First-principles data

Within DFT (r2SCAN), the YWN3 (001) surface (space group C2/c, #15) (5.8 Å thick film) is found to have a calculated min. direct gap of 2.029 eV.
Within DFT (r2SCAN), the Tl4ZrTe4 (110) surface (space group C2/m, #12) (16.2 Å thick film) is found to have a calculated min. direct gap of 0.990 eV.
the Pb3S2Se (010) surface (space group C2/c, #15) (19.0 Å thick film) was studied in sX-LDA, where its calculated min. direct gap equals 0.344 eV.
Within hybrid DFT (HSE06), the vacancy-ordered double perovskite cesium hexabromotellurate (111) surface (space group Fm-3m, #225) (12.6 Å thick film) is found to have a calculated min. direct gap of 3.040 eV.
ordered PbS0.6Se0.4 (space group I4/mmm, #139) was studied in rev-vdW-DF2, where its calculated min. direct gap equals 0.262 eV.
In the lab, bulk Rh2O3 (III, Pbca) shows a band gap of 1.2 eV. Within hybrid DFT (HSE06), the (100) surface plane of rhodium sesquioxide(II) (14.5 Å thick film) is found to have a calculated min. direct gap of 2.200 eV.
Experiment gives bulk CdS (wurtzite, P63mc) a band gap of 2.41 eV (direct). Within DFT (r2SCAN), the (11-20) surface of CdS (space group R3m) (6.2 Å film) is found to have a calculated min. direct gap of 2.343 eV.
the NaMgSb (101) surface (space group P4/nmm, #129) (11.8 Å thick film) was studied in HSE06@PBE, where its calculated min. direct gap equals 1.121 eV.
the WMoAl2N4 (11-20) surface (space group P3m1, #156) (6.0 Å thick film) was studied in hybrid DFT (HSE06), where its calculated min. direct gap equals 1.075 eV.
Within N12-SX, the Ag2TeI4 (100) surface (space group I4/m, #87) (16.0 Å thick film) is found to have a calculated min. direct gap of 2.032 eV.
Within DFT (PBEsol), the KCdBiCl6 (11-20) surface (space group P312, #149) (6.9 Å thick film) is found to have a calculated min. direct gap of 3.646 eV.
FrNaH2 (space group P4/nmm) was studied in HISS, where its calculated min. direct gap equals 4.056 eV.